At the r2SCAN on r2SCAN+rVV10 geometries level, a C atom (in a molecule with no bond to the surface; bonded to 3 H and C) of intact adsorbed EtOH on α-cristobalite SiO2(101) with 2.4 OSiMe3 and 2.4 OH per nm² (coverage 0.61 per nm²) (remark: one of several forms of this termination) shows a Bader charge of C (ground state) of 0.05 e, a Bader charge of C (with the core hole, counting its charge) of -1.09 e and an adsorbate's gain of Bader electrons with the core hole (which overstates the charge transfer) of 0.07. At the ωB97M-V//ωB97X-D3(BJ) level, the gas-phase dissociation SnMe3I⁺ → SnMe3 + I⁺ (remark: not checked against measurements) shows a dissociation energy at 0 K of 4.75 eV. At the DFT-PBEsol level, polar orthorhombic (Pca21) Hf0.5Zr0.5O2 with Ba on 3.12% of the cation sites and compensating vacancies on 1.56% of the O sites (stress-free, one quasi-random Zr16Hf15BaO63 cell, uniform polarization reversal through the tetragonal structure) (remark: not checked against measurements) shows a switching barrier of 62.2 meV per formula unit, an energy of the reversed state relative to the start, with the dopants left in place of 45.4 meV per formula unit and a spontaneous polarization (half the charge switched along c) of 48.4 μC/cm². At the rev-vdW-DF2 level, atomic Cl adsorbed on Al-terminated θ-CuAl2(001) precovered with 21.9 Cu per nm² (1.46 nm² cell) (remark: this method missed its lab check on clean surfaces; the surface itself rearranges; the layer rearranges into a lower form than its reference; the layer has a lower arrangement that the search missed; the layer is metastable) shows an adsorption energy (negative if bound) of -3.87 eV and a change in adsorption energy from the clean surface (positive if weaker) of 0.03 eV. According to PBE0-D3(BJ), the gas-phase reaction Hf(OMe)3(OEt) → Hf(OH)(OMe)3 + C2H4 has a magnitude of the transition state's imaginary frequency of 1984 cm-1, a C-H distance in the transition state (breaking bond) of 1.406 Å, a O-C distance in the transition state (breaking bond) of 1.860 Å and a O-H distance in the transition state (forming bond) of 1.251 Å. According to transition-state theory on optB88-vdW//r2SCAN+rVV10, the reaction N-H* + Hf(NEtMe)4 → N-Hf(NEtMe)3* + HNEtMe (Hf(NEtMe)4 = tetrakis(ethylmethylamido)hafnium) at a full inhibitor layer of acetic acid (bound by AcOH + NH2* → C2H3O2* + NH3; 4.3 per nm²) on amorphous Si₃N₄, surface groups: 4.3 NH₂/nm² + 4.3 NH/nm² (A = 1.16 nm², P = 10 Pa) (remark: not checked against measurements; its edge-sharing tetrahedra may be unusually reactive; one patch of a glass that a learned potential made; the slab has a lower form; with estimated vibrations) has a log10 of the reverse rate constant in s⁻¹ (250 °C) of 7.0 and a log10 of the reaction probability per collision (250 °C) of -18.8. At the LAK + Boltzmann transport with a constant mean free path level, GaLi₂ (Cmcm, No. 63) (r²SCAN meta-GGA geometry, axes labelled b, a, c from longest to shortest) (remark: the same calculation in r2SCAN missed its lab check; a component's sign depends on the scattering that is assumed) shows an ordinary weak-field Hall coefficient at 295 K (negative if electron-like) (field along a) of 3.21 ×10⁻¹⁰ m³/C, an ordinary weak-field Hall coefficient at 295 K (negative if electron-like) (field along b) of 1.63 ×10⁻¹⁰ m³/C, an ordinary weak-field Hall coefficient at 295 K (negative if electron-like) (field along c) of -0.327 ×10⁻¹⁰ m³/C and an ordinary weak-field Hall coefficient at 295 K (negative if electron-like) (averaged over directions) of 1.50 ×10⁻¹⁰ m³/C. At the r2SCAN+rVV10 level, one manganese atom on a suspended hexagonal BN single layer with a four-atom nanopore centred on a missing N site, its three neighbours also missing (adatom at its binding site) (remark: this method missed its lab check) shows a distance from the sheet's mid-plane of 0.04 Å. According to optB88-vdW//rev-vdW-DF2, the decomposition of surface-bound CHOH to surface-bound HCO and hydrogen adatom on Ni(111) (remark: the same calculation in rev-vdW-DF2 missed its lab check) has an activation barrier from the adsorbed reactant of 0.71 eV. At the HSE06 on r2SCAN+rVV10 geometries level, non-polar orthorhombic (Pbcn) HfO2 with Ce on 6.25% of the cation sites (clamped to the polar phase's (001) plane at -1% biaxial strain, in its own lowest orientation, one quasi-random Hf30Ce2O64 cell) (remark: not checked against measurements) shows an energy relative to the polar Pca21 film of -13.3 meV per formula unit. According to scalar-relativistic ωB97M-V, a free pair of neutral helium and xenon atoms (head-on impact, CM-frame energies, lowest electronic state obtained) (remark: the same calculation in r2SCAN missed its lab check on noble gases' repulsion below 80 eV) has a distance of closest approach (at 1 eV) of 2.147 Å, a distance of closest approach (at 3 eV) of 1.808 Å, a distance of closest approach (at 10 eV) of 1.404 Å, a distance of closest approach (at 30 eV) of 1.030 Å, a distance of closest approach (at 100 eV) of 0.717 Å and a distance of closest approach (at 300 eV) of 0.4853 Å. According to harmonic transition-state theory on rev-vdW-DF2, the reaction Si3H8* → SiH3SiHSiH3* + H* on Si-terminated TaSi2(10-12) (remark: this method missed its lab check on barriers; an adsorbate has partly split; the barrier may be too low, as DFT didn't follow the whole path; it probably has a faster way to split) has a log10 of the backward rate constant in s⁻¹ (300 °C, per site at unit coverages) of 4.7. According to DFT-r2SCAN, a single Cl-for-O substitution in an amorphous oxide with cation composition In:Ga:Zn = 5:1:6 (remark: a learned potential made the glass; not checked against measurements; some sites trap no further electrons; some of its traps are shallow in r2SCAN, and may ionise in a larger cell) has a standard deviation over sites of the transition level (+1/-1) of 0.40 eV. According to scalar-relativistic r2SCAN, a free pair of neutral sulfur and arsenic atoms (lowest-energy electronic solution found) has a highest occupied orbital energy (0.2 Å apart) of -4.34 eV, a highest occupied orbital energy (0.25 Å apart) of -4.51 eV, a highest occupied orbital energy (0.3 Å apart) of -4.53 eV, a highest occupied orbital energy (0.35 Å apart) of -4.39 eV, a highest occupied orbital energy (0.4 Å apart) of -3.11 eV and a highest occupied orbital energy (0.45 Å apart) of -2.82 eV. At the DFT-r2SCAN level, h-BN-like AlN with 33.3% In substitution on the cation sublattice, layers constrained to be planar (σ = 0, single SQS configuration, Al₃₂In₁₆N₄₈) (remark: not checked against measurements) shows a lattice constant a of 3.429 Å and a lattice constant c of 4.509 Å. According to HSE06 on r2SCAN geometries, an O atom (bonded to 1 In and 2 Zn; 3.77 Å from the defect) at an O vacancy holding two H (charge +2; as one H on metal and a hydroxyl; the missing O was bonded to 3 In; nearest metals In at 2.0 Å, In at 2.1 Å, In at 2.3 Å, Zn at 3.1 Å and In at 3.2 Å) in amorphous InGaZnO4 (remark: such values missed their lab check; a learned potential made the glass; the sign means little, as η is near 1) has a quadrupole coupling C_Q of ¹⁷O of 5.75 MHz. At the r2SCAN+rVV10 level, near-interface Si dangling bond (back bonds: 2 Si, 1 O) in a HfO₂/SiO₂/Si(001) stack (0.5 Å into the Si from interface 4, the lower (001) face of Si against SiO2, total charge 0, reaction: Si-H + H2O → Si-OH + H2) (remark: one path at one site in one model; the products have a lower arrangement; not checked against measurements) shows an energy of the final state relative to the neutral passivated site alone and H2O in the gas of -0.54 eV. According to DFT-r2SCAN, one F atom replacing one O atom in a-In₂O₃ (in place of an O atom that was bonded to four In atoms at 2.05, 2.11, 2.20 and 2.23 Å) (remark: a learned potential made the glass; not checked against measurements; one site in one model) has a reaction energy of filling the O vacancy (negative if favourable) (from ½F2, charge 0 when empty and +1 when filled, Fermi level at the conduction band minimum) of -5.16 eV and a reaction energy of filling the O vacancy (negative if favourable) (from ½F2, charge +2 when empty and +1 when filled, Fermi level at the conduction band minimum) of -4.64 eV. According to DFT (LDA), HfO₂ (polar orthorhombic Pca2₁) doped with Sm on 12.5% of the cation sublattice and charge-balanced by vacancies on 3.12% of O sites (σ = 0, single SQS configuration, Hf₂₈Sm₄O₆₂) has a mean static permittivity (at fixed strain) of 22.7, a static permittivity along the long axis a (at fixed strain) of 20.1, a static permittivity along b (at fixed strain) of 23.4 and a static permittivity along the polar axis c (at fixed strain) of 24.7. According to r2SCAN+rVV10 with HSE06 band edges, substitutional N on the Te site in sphalerite zinc telluride (each chemical potential set to the energy per atom of the pure element) (remark: not checked against measurements) has a formation energy with Fermi level in mid gap of 1.72 eV and a most stable charge with Fermi level in mid gap of -1 e. According to DFT-HSE06, interstitial Co in 3R-MoS2 (R3m) has a distance from the Co atom to its nearest neighbour, S (charge +2) of 2.36 Å, a distance from the Co atom to its nearest neighbour, S (charge +1) of 2.30 Å and a distance from the Co atom to its nearest neighbour, S (charge 0) of 2.15 Å. At the r2SCAN-D4//PBE0-D3(BJ) level, the gas-phase reaction Ru(Me-amd)2(CO)2 → RuH(Me-amd)(CO)2 + CH3NC(CH3)NCH2 (Me-amd: N,N'-dimethylacetamidinate) (remark: the same calculation in ωB97M-V missed its lab check on main-group barriers; the saddle lies below the separated products; a bond opens before this saddle, over an unknown barrier) shows an activation enthalpy at 298 K (one step) of 113.9 kJ/mol. At the a mean-field microkinetic model on optB88-vdW//rev-vdW-DF2 (worse than guessing on published processes) level, thermal ALD of RuAl on Al-terminated RuAl(100) from Ru(Me-amd)2(CO)2, then Al(CH3)2Cl, then H2 (doses: 10 Pa for 2 s then 100 Pa for 10 s then 100 Pa for 10 s, with 5 s purges, Me-amd: N,N'-dimethylacetamidinate) (remark: this model missed its lab check; depends on steps whose barriers are unknown; growth from the precursor alone may be false; the precursor already loosens a ligand as it lands; the model has no sink for the precursor's carbon, so any that stays limits growth; no growth of RuAl, with solid C favoured; that may be false, as this functional puts deposition too far uphill; not yet steady) shows a net Al growth per cycle (200 °C) of 0.0099 atoms/nm² and a net Ru growth per cycle (200 °C) of 0.00 atoms/nm². At the a collision-limit estimate on ωB97M-V//PBE0-D3(BJ) level, the gas-phase reaction In(thd)3 → In(thd)2 + thd (thd: 2,2,6,6-tetramethyl-3,5-heptanedionato) (remark: not checked against measurements) shows a log10 of an upper bound on the high-pressure rate constant in s⁻¹ (200 °C) of -20.6, a log10 of an upper bound on the high-pressure rate constant in s⁻¹ (300 °C) of -12.9 and a log10 of an upper bound on the high-pressure rate constant in s⁻¹ (400 °C) of -7.5.